Computed values

[r2SCAN meta-GGA] monoclinic TaHfTiGe6 [P2], 1.5 GPa (remark: without LO-TO splitting): ω_max(Γ) = 281 cm-1
[r2SCAN meta-GGA] TaRu2Al3 [P4mm]: cell volume per atom = 14.4 Å3/atom